At the PBE level, HfTi3Si2Ge2 (space group Pm, #6) (-0.75% biaxial strain in the (001) plane) shows a N(E) within ~0.2 eV of EF of 0.318 states/eV per atom.